formula; system; functional; remark; ε(0/-1) − E_VBM of bixbyite In2O3 [eV]
interstitial hydrogen close to the interface of amorphous Al2O3 with the (001) face of In2O3 in the bixbyite structure; 0.9 Å into the bixbyite In2O3 from interface 1, bonded to 1 O at charge +1, bonded to 1 Al + 1 In at charge -1; HISS; "one site in one model; a metastable level in HSE06; the same calculation in HSE06 missed its lab check"; 2.30